DFT results

strained cells' levels (r2SCAN, without spin-orbit coupling) predicts that orthorhombic AlBiTe [Pnma] (temperature: 600, bands: hse06, carriers: electrons, doping: 19) has an electrons' deformation potential of 3.0 eV.
strained cells' levels (r2SCAN, without spin-orbit coupling) gives tetragonal CdSbP [P4122] (temperature: 600, bands: hse06, carriers: electrons, doping: 19) an electrons' deformation potential of 3.4 eV.
strained cells' levels (r2SCAN, without spin-orbit coupling) gives orthorhombic MoWTeSe3 [Pmn21] (temperature: 600, bands: hse06, carriers: electrons, doping: 19) an electrons' deformation potential of 1.2 eV.
strained cells' levels (r2SCAN, without spin-orbit coupling) gives rhombohedral TaCu3Te3Se [R3m] (temperature: 600, bands: hse06, carriers: electrons, doping: 19) an electrons' deformation potential of 0.7 eV.
strained cells' levels (r2SCAN, without spin-orbit coupling) predicts that chalcopyrite SnMgAs2 [I-42d] (temperature: 600, bands: hse06, carriers: electrons, doping: 19) has an electrons' deformation potential of 4.6 eV.
strained cells' levels (r2SCAN, without spin-orbit coupling) gives cubic Zn3Ca3Sb4 [I-43d] (temperature: 300, bands: hse06, carriers: electrons, doping: 19) an electrons' deformation potential of 1.1 eV.
strained cells' levels (r2SCAN, without spin-orbit coupling) gives tetragonal CdAg2SiTe4 [I-42m] (temperature: 600, bands: hse06, carriers: electrons, doping: 19) an electrons' deformation potential of 5.3 eV.
strained cells' levels (r2SCAN, without spin-orbit coupling) gives cubic AcAs [Fm-3m] (temperature: 600, bands: hse06, carriers: electrons, doping: 19) an electrons' deformation potential of 4.6 eV.
strained cells' levels (r2SCAN, without spin-orbit coupling) gives cubic Hg3Sr3Sb4 [I-43d] (temperature: 300, bands: hse06, carriers: electrons, doping: 19) an electrons' deformation potential of 1.2 eV.
strained cells' levels (r2SCAN, without spin-orbit coupling) predicts that ZnRh2Se4 [Fd-3m] (temperature: 600, bands: hse06, carriers: electrons, doping: 19) has an electrons' deformation potential of 3.1 eV.
strained cells' levels (r2SCAN, without spin-orbit coupling) predicts that FeOCl-type zirconium nitride iodide (temperature: 900, bands: hse06, carriers: electrons, doping: 18) has an electrons' deformation potential of 3.2 eV.
strained cells' levels (r2SCAN, without spin-orbit coupling) predicts that rhombohedral CdMgTe4 [R-3] (temperature: 900, bands: hse06, carriers: electrons, doping: 19) has an electrons' deformation potential of 1.3 eV.
strained cells' levels (r2SCAN, without spin-orbit coupling) gives cubic Mg6As3P [Ia-3] an electrons' deformation potential of 2.9 eV.
strained cells' levels (r2SCAN, without spin-orbit coupling) predicts that triclinic MoLiO2 [P-1] has an electrons' deformation potential of 2.3 eV.
strained cells' levels (r2SCAN, without spin-orbit coupling) gives tetragonal GaGeSbO6 [P42nm] (temperature: 300, bands: hse06, carriers: electrons, doping: 19) an electrons' deformation potential of 11.6 eV.
strained cells' levels (r2SCAN, without spin-orbit coupling) predicts that orthorhombic GeAsTe [Pnna] (temperature: 900, bands: hse06, carriers: electrons, doping: 19) has an electrons' deformation potential of 1.4 eV.